| compound | system | theory | remark | result |
|---|---|---|---|---|
| GeSe glass | reaction Ge-Ge + NH3 → Ge-NH2 + H-Ge of one molecule with one Ge-Ge bond, one typical site, d(Ge–Ge) = 2.64 Å, attacked Ge bound to 2 Se + 1 Ge, leaving Ge to 2 Se + 2 Ge, ∠(attacked–leaving–neighbor) = 109°, 111°, 131° | transition-state theory on r2SCAN+rVV10 | not checked against measurements; a learned potential made the glass; other bonds change too; may be several orders of magnitude too high; no tunnelling or back reaction | log10 of the first-order rate constant in s⁻¹ at 25 °C for a molecule adjacent to the bond -16.4 |
| outward N diffusion at the C49-TiSi₂(021) surface with Si termination | axes a < c < b, 1.2 N atoms/nm², from its most stable site 2.37 to 4.73 Å deep to that up to 2.37 Å deep | RPBE + harmonic transition-state theory on rescaled rev-vdW-DF2 geometries and vibrations | not checked against measurements; the real surface would probably be partly covered by its own adatoms | decadic logarithm of the 200 °C rate coefficient in s⁻¹ 2.1; decadic logarithm of the 300 °C rate coefficient in s⁻¹ 4.0; decadic logarithm of the 400 °C rate coefficient in s⁻¹ 5.4 |
| near-surface H out-diffusion in Ru(10-11) | H adlayer of 10.6 atoms nm⁻² (7 per cell), least tightly bound atom moving from its most stable site in the top 2.15 Å back to the most stable site on the surface, others staying on the surface, no tunneling | BEEF-vdW + harmonic transition-state theory on rescaled rev-vdW-DF2 geometries and vibrations | not checked against measurements; the saddle leads to a state with another adatom moved | decadic logarithm of the 200 °C rate coefficient in s⁻¹ 9.9; decadic logarithm of the 300 °C rate coefficient in s⁻¹ 10.4; decadic logarithm of the 400 °C rate coefficient in s⁻¹ 10.8 |